DFT results

| Formula | Case | Theory | Remark | Result |
|---|---|---|---|---|
| Cl adsorbed on clean GaAs(110), coverage 3.0 nm⁻² | reaction Cl(g) → Cl(surface), 1.35 nm^2 surface supercell | rev-vdW-DF2//r2SCAN+rVV10 | r2SCAN+rVV10 missed its lab check on metals; a rebuilt layer, which a real surface needn't reach | mean reaction energy (from zero up to this coverage) -3.27 eV |
| interstitial Li near the a-HfO2/a-In3GaZn2O8 interface | 0.3 Å into the amorphous In3GaZn2O8 from interface 2, bonded to 4 O + 1 Zn at charge +1 | HSE | one site in one model | net spin moment (charge state +1) 0.00 μB; length of the Li atom's shortest bond, to O (charge state +1) 1.911 Å; intrinsic atomic orbital (IAO) charge of the Li atom (charge state +1) 0.73 e |
| isolated slab of 6 cation layers cleaved from bulk Fm-3m fluorite CeO2 parallel to (100) | added O coverage of 1 per 29 Å² on each face, bound as peroxide | one-shot HSE06 on r2SCAN+rVV10 orbitals and geometries | not checked against measurements | surface energy (mean of both faces, relative to the crystal and free O2 at 0 K) 1.45 J/m²; energy relative to the bulk cubic (fluorite, Fm-3m) phase and free O2 at 0 K 443.2 meV per cation; energy change from the bare film (per O added as a peroxide, taking up O2, negative if favorable) -0.116 eV; change in ionisation energy from the bare film (from the bulk band edge, mean of both faces) 0.31 eV |
| NiF2(110) surface | reaction Ni* + 2 F* + 2 H2(g) → Ni vacancy + NiH2(g) + 2 HF(g) at a top Ni atom (originally bonded to 5 F), 1.20 nm^2 surface supercell | r2SCAN+rVV10 | this method missed its lab check on which materials etch; another spin state is close in energy | overall reaction energy per atom removed 7.59 eV |